Simulation summary

formula	symmetry	system	theory	result
cubic cesium platinum iodide	Fm-3m, #225	-	r2SCAN+rVV10 and r2SCAN	strongest infrared line 53 cm-1; strongest infrared line's intensity 122 km/mol; total infrared intensity 200 km/mol; highest polar longitudinal frequency 179 cm-1
hexagonal calcium oxide	P6_3/mmc, #194	at a temperature of 300 K	r2SCAN meta-GGA	frequency below which heat is carried (50%) 104 cm-1; frequency below which heat is carried (90%) 242 cm-1
rhombohedral Bi2GeSe4	R3m, #160	-	r2SCAN and r2SCAN+rVV10	static dielectric constant 51.0
orthorhombic Au3Sc	Pmmn, #59	-	r2SCAN meta-GGA	rms displacement at 298 K (Sc, a) 0.085 Å; rms displacement at 298 K (Sc, b) 0.087 Å; rms displacement at 298 K (Sc, c) 0.083 Å; rms displacement at 298 K (Au, a) 0.090 Å; rms displacement at 298 K (Au, b) 0.094 Å; rms displacement at 298 K (Au, c) 0.084 Å